Calculated properties

compound	space group	case	theory	remark	result
gaseous WCl3Br	-	name: bromotrichlorotungsten	G0W0@ωB97X-D3(BJ)//ωB97X-D3(BJ)	not checked against measurements	binding energy of occupied level 1 (counted from the highest, with levels of like energy grouped) 8.3 eV; binding energy of occupied level 2 (counted from the highest, with levels of like energy grouped) 11.3 eV; binding energy of occupied level 3 (counted from the highest, with levels of like energy grouped) 11.6 eV; binding energy of occupied level 4 (counted from the highest, with levels of like energy grouped) 12.0 eV; binding energy of occupied level 5 (counted from the highest, with levels of like energy grouped) 12.2 eV; binding energy of occupied level 6 (counted from the highest, with levels of like energy grouped) 12.7 eV
MgO	Fm$\bar{3}$m	Mg-site Zr, charge 0, spin 1, about D4h symmetry, nucleus: Mg with 6 O at 2.10 to 2.13 Å, 3.0 Å from the atom with the most spin, mean of 8 alike	DD-PBE0 on HSE06 geometries	the isotropic part lacks core polarization	isotropic ²⁵Mg hyperfine coupling a 0.59 MHz; axial ²⁵Mg hyperfine coupling b (A∥ = a + 2b) -0.20 MHz
Ir(111) slab with a p(2×2) array of O adatoms in threefold fcc positions (¼ monolayer)	-	Cl atom (in Cl4Nb; bonded to Nb, and to Ir of the surface; Cl-Nb 2.52 Å, Cl-surface Ir 2.42 Å; one of 2 alike) of reacted NbCl5 (split into Cl4Nb (on Ir and O) and Cl (on Ir)), coverage 0.98 per nm²	RPBE ΔSCF on r2SCAN+rVV10 geometries	not checked against measurements; other products may be lower	core-level Cl 2p3/2 binding-energy shift (relative to Cl bonded to Nb in gaseous NbCl5, a mean over 5 such atoms, after adding the adsorbate-free surface's work function) -2.09 eV
Mo/N/Mo sandwich with bcc (001) leads and an N coverage of 6.7 atoms/nm²	-	listed from the bottom up, close-packed rows parallel	r²SCAN	an idealized interface; a lower electronic state may exist	mean Bader charge of the interlayer's N atoms -1.54 e; shortest N-Mo distance 1.97 Å
Ca and Zr co-doped wurtzite AlN (16.7% and 16.7% of cation sites, respectively)	-	(0001) film at -3% biaxial strain, one quasi-random Al32Ca8Zr8N48 cell, lowest unconstrained path found for polarization reversal in 48 formula units	r2SCAN+rVV10	not checked against measurements	switching barrier 37.1 meV per formula unit
H_i near the SiO$_{2}$/Si(001) interface, biaxially stretched by 1.5%	-	1.2 Å into the amorphous SiO2 from interface 1, bonded to 1 Si at charge +1, bonded to 1 H at charge -1	TASK	one site in one model; one charge is only metastable; its rebonding leaves an atom further out short of a bond; the defect moves or rebonds away from this site; the H stays a proton, with its electrons on the stack's own atoms; not converged with the cell's size; its depth differs with its charge; the same calculation in HSE06 missed its lab check	transition level above valence band of Si (0/-1) -0.22 eV
gas-phase reaction Hf(OH)(OMe)3 → Hf(OMe)3 + OH	-	-	a collision-limit estimate on CCSD(T)//PBE0-D3(BJ)	not checked against measurements	log10 of an upper bound on the high-pressure rate constant in s⁻¹ (200 °C) -42.1; log10 of an upper bound on the high-pressure rate constant in s⁻¹ (300 °C) -31.6; log10 of an upper bound on the high-pressure rate constant in s⁻¹ (400 °C) -24.3
hexagonal wurtzite Al$_{0.75}$Y$_{0.25}$N(0001) slab between the Hf-terminated (111) surfaces of two HfN electrodes shorted together	-	8 cation planes thick, ordered alloy with zigzag chains of the rarer cation, rock-salt HfN strained to fit the film, abrupt single-domain model	PBEsol on r2SCAN+rVV10 geometries	the same calculation in r2SCAN+rVV10 missed its lab check; includes any change in the interface's bonding	change in the electron barrier on polarization switching (pointing away from the electrode minus toward it) -0.47 eV
Q³ α-cristobalite SiO$_{2}$(101) surface (4.9 SiOH nm⁻²)	-	band of the O-H stretch of hydrogen-bonded OH bonded to Si (the lower in wavenumber of 2 such; one mode per cell) at the reacting site after the step O-MoCl4* + H2O → O-MoCl3(OH)* + HCl (earlier: MoCl5 binds at O-H and loses Cl as HCl), 1.6 nm² cell	GGA-PBEsol	the product may have lower forms	mean length of the stretching bonds 0.994 Å
subsurface N (interstitial) at stepped Ru(10$\bar{1}$5)	-	the most weakly bound atom of an adsorbed layer of 4.9 N atoms/nm² (5 per cell), with the others left on the surface, most stable site up to 2.15 Å deep	rev-vdW-DF2	-	vibrational frequency of N in the fixed host (lowest of three modes) 477 cm⁻¹; vibrational frequency of N in the fixed host (middle of three modes) 503 cm⁻¹; vibrational frequency of N in the fixed host (highest of three modes) 754 cm⁻¹
TiSi$_{2}$	P6$_{2}$22	C40 structure, in tension along [10-10], other stresses relaxed	GGA-PBEsol	the same calculation in r2SCAN missed its lab check	ideal tensile strength (first peak of the true stress) 24.4 GPa
amorphous Si3N4 with 4.3 NH2 and 4.3 NH per nm²	-	etch step (*N)2(*NH)Si(OH) + H2O(g) + H2O(g) → (*N)2Si(OH)2···*NH2 + H2O(g) (H2O adding across the Si-N back bond (to *NH), with a second H2O as the proton's relay), at the Si that starts bonded to O at 1.64, N at 1.71, N at 1.79 and N at 1.86 Å, 1.16 nm² cell	HSE06-D3(BJ)//r2SCAN+rVV10	not checked against measurements; one patch of a glass that a learned potential made; one site of one small amorphous model; the surface is metastable, as it has a lower form	co-adsorption energy of both molecules before reaction (negative if bound) -1.32 eV
diamond cubic Si	Fd$\bar{3}$m	pair made of a S substitutional and a N substitutional, charge 0, spin 1/2, about C3v symmetry, nucleus: Si with 4 Si at 2.35 to 2.38 Å, 3.8 Å from the atom with the most spin, mean of 6 alike	PBEsol on HSE06 geometries	the cell is far too small for this state; sensitive to the k-mesh; the isotropic part lacks core polarization	isotropic ²⁹Si hyperfine coupling a -13.1 MHz; axial ²⁹Si hyperfine coupling b (A∥ = a + 2b) -0.56 MHz
low-density amorphous InGaZnO$_{4}$ (5.24 g/cm³)	-	O atom (of a hydroxyl; neighbours Zn at 2.00 Å (which has 3 O), In at 2.14 Å (5 O); H at 0.963 Å; 0.96 Å from the defect) at interstitial H (charge -1; as a hydroxyl; nearest metals Zn at 2.6 Å, In at 2.7 Å, Ga at 3.4 Å, Ga at 3.5 Å and Zn at 3.6 Å)	r2SCAN ΔSCF	a learned potential made the glass; metals trap two of the electrons, and in HSE06 such forms are almost never as stable as charge +1; includes a lasting rearrangement of the glass; without the cell's charged background, about 0.2 eV higher per unit of positive charge	core-level O 1s binding-energy shift (relative to its element's mean in the defect-free film) 1.37 eV
clean Si$_{0.5}$Ge$_{0.5}$(001)(2×1)	-	band of the Si-H stretch of SiH2 bonded to C and Si (2 modes per cell) at the reacting site after the step SiH3CH3(g) → SiH2CH3* + H* (at the two atoms of one dimer (bare Si and bare Si)), 2.5 nm² cell	GGA-PBEsol	the product may have lower forms	harmonic wavenumber (intensity-weighted mean) 2122 cm-1
missing As atom near the interface of an Al$_{2}$O$_{3}$ film on In$_{0.5}$Ga$_{0.5}$As(110)	-	9.1 Å into the In0.5Ga0.5As from interface 2, the lower (110) face of In0.5Ga0.5As against Al2O3, at a site bonded to 2 Ga + 2 In	HSE	one site in one model; this method missed its lab check	isotropic In-115 hyperfine coupling of the atom with the most spin (charge state +2) 470.2 MHz
wurtzite AlN	-	pair made of Al-site Zn and Al-site Hf, in its lowest form at each charge	DD-r2SCAN	not checked against measurements	relaxation volume (charge -1, Fermi level at the valence band top) 13.1 Å³; relaxation volume (charge -1, Fermi level at the conduction band bottom) 6.1 Å³; slope of the formation energy with tensile biaxial strain in the (001) plane (charge -1, Fermi level at the valence band top) -414 meV/%; slope of the formation energy with tensile strain under uniaxial stress along [100] (charge -1, Fermi level at the valence band top, minimum over orientations) -148 meV/%; slope of the formation energy with tensile strain under uniaxial stress along [100] (charge -1, Fermi level at the valence band top, maximum over orientations) -146 meV/%
gas-phase dissociation Zr(GeH3)(NMe2)3⁻ → Zr(NMe2)3⁻ + GeH3	-	-	ωB97M-V//ωB97X-D3(BJ)	not checked against measurements	dissociation energy at 0 K 3.05 eV
pristine ($\bar{1}$11) facet of m-HfO$_{2}$	-	C atom (bonded to 3 H and C; 2.1 Å above the adsorbate-free surface's top heavy atom; one of 2 alike) of intact adsorbed SiH3(NiPr2), coverage 0.76 per nm²	r2SCAN ΔSCF on r2SCAN+rVV10 geometries	its lab check passed, but had no case like this; at best metastable, as a reacted form is lower	core-level C 1s binding energy (from the vacuum level of the adsorbate-free surface, calibrated to one measured line) 289.97 eV
3-atom Bi cluster on hydroxylated α-Al$_{2}$O$_{3}$(0001), with 15.3 bridging OH per nm²	-	lowest flat-lying form	r2SCAN+rVV10	the flat form isn't level	shortest Bi-Bi distance within the cluster 2.90 Å; shortest distance to a surface O atom 2.48 Å; net Bader charge on the cluster 0.05 e; net Hirshfeld spin moment on the cluster 0.9 μB; adhesion energy against the free cluster frozen in this shape (positive if bound) 1.00 eV
Al on Ga's site with added H near the interface of amorphous SiO2 on β-Ga2O3(-201)	-	2.5 Å into the β-Ga2O3 from interface 1	r²SCAN	one site in one model; includes a wider rearrangement of the stack; its depth differs with its charge; not checked against measurements	binding energy (positive if bound) relative to a free H atom (charge +2 before and after) 3.98 eV
a-In–Ga–Zn–O with cation ratio In:Ga:Zn = 1:2:1	-	Ga atom (neighbours O at 1.87, 1.90 and 1.92 Å; H at 1.57 Å; nearest metal Zn at 3.00 Å; 1.57 Å from the defect) at an O vacancy holding one H (charge +1; as H on metal; the missing O was bonded to 2 Ga and 1 Zn; nearest metals Ga at 1.6 Å, Zn at 2.6 Å, Ga at 2.7 Å, Ga at 2.9 Å and Ga at 3.1 Å)	r²SCAN	such values missed their lab check; a learned potential made the glass	quadrupole coupling C_Q of ⁷¹Ga 28.7 MHz; field-gradient asymmetry η 0.72
aqueous Ge-Si scission with OH⁻ as the etching species (GeH$_{2}$(SiH$_{3}$)-SiH$_{3}$ cluster for SiGe)	-	2 further explicit waters, etchant at 1 mol/L, direct path with no adduct	B3LYP-D4/C-PCM	this method missed its lab check; ωB97M-V's barriers for Ge and SiGe are far above those from measured etch rates	Gibbs energy rise at 25 °C (between the two points that set ωB97M-V's barrier) 104.2 kJ/mol
a-In–Ga–Zn–O with cation ratio In:Ga:Zn = 2:1:3	-	nearest metal to an H on metal at an O vacancy holding one H (charge +1)	LAK on r2SCAN geometries	such values missed their lab check; a learned potential made the glass	size of the quadrupole coupling C_Q of ⁷¹Ga (mean over 4 sites where that is Ga) 17.2 MHz; size of the quadrupole coupling C_Q of ⁷¹Ga (lowest of 4 sites where that is Ga) 9.4 MHz; size of the quadrupole coupling C_Q of ⁷¹Ga (highest of 4 sites where that is Ga) 27.7 MHz; scatter (1σ) of the size of the quadrupole coupling C_Q of ⁷¹Ga (over 4 sites where that is Ga) 7.8 MHz